Computed values

With DD-RSH-CAM, we obtain for Br on the Te site (Br(Te)) in zinc-blende cadmium telluride a minimum Br–Cd interatomic distance in charge state +1 of 2.90 Å and a Br off-site displacement, q = +1 of 0.02 Å.